We ran optB88-vdW//rev-vdW-DF2 on the surface reaction MoCl$_{2}$_ads → MoCl_ads + Cl_ads on Mo(110) with 7.1 × 10¹⁴ cm⁻² of preadsorbed Cl (supercell area of 1.12 nm²) (remark: this method puts whole depositions too far uphill; the layer rearranges into a higher form than its reference, and a lower one may exist) and found that its reaction energy for separately adsorbed reactants and products is 0.09 eV.

We ran transition-state theory on r2SCAN+rVV10 on the reaction [C2H2N3]* + MoO2Cl2 → Cl* + [C2H2N3]MoO2Cl* at a full inhibitor layer of 1,2,4-triazole (bound by triazole → C2H2N3* + ½ H2; 5.6 per nm²), less one molecule per cell, on bare TiN(100) (1.78 nm² cell, gas at 10 Pa) (remark: not checked against measurements; with estimated vibrations) and found that its Arrhenius activation energy for reaction from the adsorbed state (400 °C) is 1.21 eV, its log10 of the pre-exponential factor for the reaction from the adsorbed state in s⁻¹ at 400 °C is 13.2, its log10 k$_{fwd}$ (k$_{fwd}$ in s⁻¹, adsorbed reactant) at 400 °C is 4.2 and its log10 of the forward rate per site in s⁻¹ at 400 °C, ignoring the reverse reaction is 3.4.

We ran r2SCAN+rVV10 on a Hf atom (in Cl3Hf; bonded to 3 Cl, and to 2 O of the surface) of the adsorbed product of the step O-H* + HfCl4 → O-HfCl3* + HCl on α-cristobalite SiO2(101) with 4.9 single silanols per nm² (coverage 0.61 per nm²) (remark: the product may have lower forms) and found that its shortest Hf–Cl bond is 2.33 Å, its max. Hf-Cl bond distance is 2.38 Å, its minimum adsorbate–substrate bond length d(Hf–O) is 1.92 Å, its Hf-O bond length to surface (max) is 2.35 Å and its vertical position with respect to the top non-H surface atom prior to adsorption is 1.2 Å.

When Zn adatom on Ni(111) is calculated with RPBE//rev-vdW-DF2 (remark: the same calculation in rev-vdW-DF2 missed its lab check), the adsorption energy, with more negative values meaning stronger binding is -1.06 eV and the formation energy referenced to solid Zn is -0.34 eV.

We ran HSE on an O vacancy with added NH near the interface of amorphous Al2O3 on amorphous InGaZnO4 (0.2 Å into the amorphous InGaZnO4 from interface 1) (remark: one site in one model; shallow levels aren't counted; the passivant doesn't stay bonded at the defect; includes a wider rearrangement of the stack) and found that its thermodynamically stable charge state with E$_{F}$ at the valence band maximum of amorphous InGaZnO$_{4}$ is 4 e and its stable defect charge for the Fermi level at the bottom of the conduction band of amorphous InGaZnO$_{4}$ is 0.00 e.

When the reaction Hf(NMe2)4 → HfC8H24N4(H)* (in which the surface's O-H bond parts, with what it took from the surface in brackets; Hf(NMe2)4 = tetrakis(dimethylamido)hafnium) at a full inhibitor layer of hexanethiol (bound by HexSH + OH* → C6H13S* + H2O; 4.2 per nm²) on amorphous HfO$_{2}$ with 6.7 OH/nm² (1.19 nm² supercell, gas pressure 10 Pa) is calculated with transition-state theory on ωB97M-V//r2SCAN+rVV10 (remark: not checked against measurements; one patch of a glass that a learned potential made; with estimated vibrations), the Arrhenius activation energy for reaction from the adsorbed state (250 °C) is 1.56 eV, the log10 k$_{fwd}$ (k$_{fwd}$ in s⁻¹, adsorbed reactant) at 250 °C is -7.8 and the log10 of the forward rate per site in s⁻¹ at 250 °C, ignoring the reverse reaction is -15.5.

We ran scalar-relativistic r2SCAN on the nitrogen–bismuth neutral-atom pair in isolation (best candidate found for the electronic ground state) and found that its highest occupied orbital eigenvalue ε$_{H}$ at 1.8 Å is -6.55 eV and its highest occupied orbital eigenvalue ε$_{H}$ at 2 Å is -6.40 eV.

When the 14 O atoms (those within 4 Å of the defect) at an O vacancy holding one H (charge -1; as H on metal; the missing O was bonded to 1 In, 1 Ga and 1 Zn; nearest metals In at 1.9 Å, Ga at 2.1 Å, Zn at 2.1 Å, Ga at 2.8 Å and Ga at 3.2 Å) in amorphous InGaZnO$_{4}$ (a-InGaZnO$_{4}$) is calculated with r²SCAN (remark: not checked against measurements; a learned potential made the glass; it may ionize in a larger cell; metals trap two of the electrons, and in HSE06 such forms are almost never as stable as charge +1; without the cell's charged background, about 0.2 eV higher per unit of positive charge), the site-averaged initial-state O 1s CLBE shift relative to the same sites without the defect is -0.04 eV.